First-principles data

Formula	Space group	Method	Result
Hf$_2$N (210)	P4$_2$/mnm, No. 136	r2SCAN	surface energy 2.18 J m⁻²
Li$_{12}$Ag$_6$In	R-3, No. 148	r2SCAN	V/N 16.6 A^3/atom